DFT results

DD-PBE0 on HSE06 geometries gives the Si_{Ga}–V_{Ga} center in wurtzite gallium nitride (q = -1, S = 1/2, approximately C1 symmetry) a spin population summed over all Ga atoms of -0.01 electrons, a spin population summed over all N atoms of 1.01 electrons and a spin population summed over all Si atoms of 0.00 electrons.

r2SCAN on HSE06 geometries predicts that a Mn_{Ga} center in beta-gallium oxide (C2/m) (net charge +1, electron spin 3/2, host Ga site with 6 bonds to O averaging 2.00 Å, symmetry close to Cs) has a spin population summed over all Ga atoms of 0.04 electrons, a spin population summed over all Mn atoms of 2.85 electrons and a spin population summed over all O atoms of 0.11 electrons.

DD-PBE0 on HSE06 geometries predicts that Li on Zn's site in InGaZnO4 (P2/m) (Ga and Zn ordered in rows, charge 0, spin 1/2, about C1 symmetry) has a spin population summed over all Ga atoms of -0.01 electrons, a spin population summed over all In atoms of 0.00 electrons, a spin population summed over all Li atoms of -0.01 electrons, a spin population summed over all O atoms of 1.02 electrons and a spin population summed over all Zn atoms of 0.00 electrons.

r2SCAN on HSE06 geometries predicts that a Ga_{i} center in cubic gallium phosphide (charge state 0, total spin 1/2, point group approx. Cs) (remark: this charge is never the stable one; the state is in doubt) has a spin population summed over all Ga atoms of 0.65 electrons and a spin population summed over all P atoms of 0.35 electrons.